## orthorhombic RhV (Cmmm, No. 65), (100) surface plane, film thickness 8.6 Å
HISS results
computed band gap E_g: 0.00 eV

## HfZrNi4Cu6 (Immm)
r2SCAN meta-GGA results
computed band gap E_g: 0.00 eV

## Cr3MnGa2 (P4mm), Sn substituting for Ga (next to 6 Cr, 4 Ga and 4 Mn), 1 in 8
GGA-PBEsol results
DOS near E_F (about ±0.4 eV): 0.810 states/eV per atom

## hexagonal Ir3Rh3Ti2 (P-6m2, No. 187), neutral Ti vacancy (V_Ti) (site 1 of 2), simulation box of 24 atoms
PBEsol+DMFT results
max. long-lived d moment (PM state): 0.072 Bohr magnetons
maximum short-time (τ = 0) d-shell moment: 1.561 Bohr magnetons